| Compound | Space group | System | Functional | Remark | Result |
|---|---|---|---|---|---|
| Zr₈Cu₄Zn₃Hg | No. 71 | - | DFT (PBEsol) | - | density 8.123 g/cm³; mean distance to the nearest neighbour 2.829 Å; lattice constant a 6.368 Å; lattice constant b 7.706 Å; lattice constant c 11.50 Å; mean distance from the Cu site to its 12 nearest neighbours 2.933 Å |
| LaNi₂S₄ | No. 88 | spins alternating (110) planes | HSE06 hybrid DFT | - | largest spin moment on one atom 1.131 μB |
| Pt5Cu7 | Cm | -3% biaxial strain in the (001) plane | MEAM (force field) | - | volume 13 Å³ per atom |
| TiCoCuAl | No. 216 | - | HSE06 hybrid DFT | - | lowest optical phonon at the zone centre (negative if imaginary) 100.8 cm⁻¹ |
| AlGaB₄ | No. 70 | - | DFT (PBEsol) | - | volume 9 Å³ per atom |
| Y₆ScGaN₈ | No. 10 | +3% biaxial strain in the (001) plane, other dimensions held | MACE-MPA-0 (machine-learned potential) | - | energy relative to the unstrained cell 28.06 meV/atom; mean in-plane stress, positive in tension 10.07 GPa |
| Te₂Se | No. 160 | - | HSE06+D3 | - | calculated smallest direct gap 1.112 eV |
| C₅Cl₃MnO₅Sn | No. 14 | +1% biaxial strain in the (001) plane | rVV10 | - | energy relative to the unstrained cell 0.257 meV/atom; mean in-plane stress, positive in tension 0.204 GPa |
| Sc3UCo6Ge2 | P3m1 | +1% biaxial strain in the (0001) plane | r2SCAN meta-GGA | - | strain normal to the (0001) plane -0.760 % |
| Ca₂CoPt₃ | No. 12 | - | HISS | - | magnetic moment 0.0 μB per atom |
| Ca₂Cu₃AlSn₄ | No. 115 | - | DFT (PBEsol) | - | volume 21 Å³ per atom |
| Ti3MoGa2 | Cmmm | - | WC | - | calculated band gap 0.0 eV |
| C₂₈H₂₄N₂O₄S₄ | No. 2 | - | BLYP+D3 | - | electron effective mass 2.54 electron masses |
| α-CF4 | C2/c | at 6 GPa | HSE06+D3 | - | calculated smallest direct gap 12.87 eV |
| Nb₂TaMo | No. 225 | - | SevenNet-l3i5 (machine-learned potential) | - | lowest optical phonon at the zone centre (negative if imaginary) 120.7 cm⁻¹ |
| Cs₂PoI₆ | No. 225 | +4.5% biaxial strain in the (110) plane | HSE06 hybrid DFT | - | calculated band gap 2.3 eV |
| cesium hexabromoplatinate(IV) | No. 225 | on the lattice of Cs2NpBr6 | DFT (PBEsol) | - | bulk modulus 5 GPa |
| Fe₅Ir | No. 38 | +0.75% shear strain between [100] and [001] | HSE06 hybrid DFT | doubtful | magnetic moment 2.5 μB per atom |
| PtTe2 | P63/mmc | - | DFT-LDA | - | density of states within about 0.2 eV of the Fermi level 0.451 states/eV per atom |
| Cu₂C₂N₂TeSe | No. 156 | - | HSE06 hybrid DFT | - | calculated smallest direct gap 2.279 eV |
| LiLuCl₄ | No. 88 | -1.2% biaxial strain in the (100) plane | HSE06 hybrid DFT | - | calculated band gap 6.2 eV |
| Ge₄Si₇C | No. 156 | -1.5% biaxial strain in the (0001) plane | DFT (PBEsol) | - | calculated band gap 0.0 eV |
| Cd2InVAs4 | I-4 | +1.5% biaxial strain in the (001) plane | rSCAN | - | density of states within about 0.2 eV of the Fermi level 0.090 states/eV per atom |
| monoclinic tetrabromomethane | No. 15 | at 6 GPa | rVV10 | without LO-TO splitting | highest zone-center phonon 625 cm⁻¹ |